At the LDA level, HfV2S6 (P-31m, trigonal) shows an electronic density of states near the Fermi level (within about 0.2 eV) of 0.637 states/eV per atom, a spin polarisation near the Fermi level of 47.81 % and a largest on-site spin moment of 0.814 μB.
According to r²SCAN+D3(BJ), YBiS2Se (P2/m, monoclinic) has an average volume per atom of 26.8 Å³ per atom.
According to MACE-MPA-0 (machine-learned potential), Ag2GaAlSe4 (I-42m, tetragonal) has an average volume per atom of 25.5 Å³ per atom.
According to PET-OMat-S (machine-learned potential), HfFeIrIn (F-43m) has an average volume per atom of 16.3 Å³ per atom.
According to PBEsol, CdSnSe2 (P4/mmm) (on the lattice of CdHgSe2) (remark: without LO-TO splitting) has a highest Γ-point phonon frequency of 160 cm-1.
At the r2SCAN level, RuSi (Pnma) (on the lattice of NiSi) shows a lowest ω_opt(Γ) (< 0 if imaginary) of 148.8 cm-1.
At the PBEsol level, La2HfZrGe2 (Immm) shows an electronic density of states near the Fermi level (within about 0.2 eV) of 1.321 states/eV per atom.
According to r2SCAN, SrPb2Br5Cl (Cm, monoclinic) (remark: without LO-TO splitting) has a highest Γ-point phonon frequency of 185 cm-1.
At the r2SCAN level, copper tantalum nitride (P4/mmm, tetragonal) shows a basal-plane ρλ of 8.452 10⁻¹⁶ Ω m² and a ρλ along the c-axis of 7.721 10⁻¹⁶ Ω m².
According to PBEsol, W3SiGe5 (C2, monoclinic) has an average volume per atom of 14.7 Å³ per atom.
According to PBEsol, Ti3Os (Immm, orthorhombic) (remark: without LO-TO splitting) has a highest Γ-point phonon frequency of 292 cm-1.
At the r2SCAN level, Cd2SPo (I-42d, tetragonal) shows an average volume per atom of 31.2 Å³ per atom.